Mg5Zn4Al4 in I4/m by DFT (r2SCAN) → formation energy 0.0 eV per atom
C₁₃H₁₃N₃OS in P2₁ by r²SCAN+rVV10 → formation energy -0.1 eV per atom
Zr2Ru5ZnSi2 in P4/mbm by DFT (r2SCAN) → formation energy -0.6 eV per atom
SrAu2SiTe4 in I222 by r²SCAN+rVV10 → formation energy -0.5 eV per atom
In1 Rh5 Sc6 in Immm by DFT (r2SCAN) → formation energy -0.9 eV per atom
Hf6 Sc2 Zr1 in C2/m by DFT (r2SCAN) → formation energy 0.0 eV per atom
NiPtAg2 in P4mm by DFT (r2SCAN) → formation energy 0.0 eV per atom
Cd1 P3 in Pmmn by DFT (r2SCAN) → formation energy -0.1 eV per atom